DFT results

1. 6-coordinate surface site on α-AlF3(01-12), reaction Al(Me2amd)2* + F* → Al vacancy + AlF(Me2amd)2(g) (Me2amd = N,N'-dimethylacetamidinate) at a top Al atom (originally bonded to 6 F), surface unit cell of 1.92 nm²: r²SCAN+rVV10 (remark: not checked against measurements; a state may be metastable) energy cost of releasing the etch product from the surface into the gas phase 5.22 eV
2. MnCl2(10-14) surface, reaction Mn(HCOO)2* → Mn vacancy + Mn(HCOO)2(g) at a top Mn atom (originally bonded to 5 Cl), surface unit cell of 1.58 nm²: r²SCAN+rVV10 (remark: not checked against measurements) energy cost of releasing the etch product from the surface into the gas phase 2.95 eV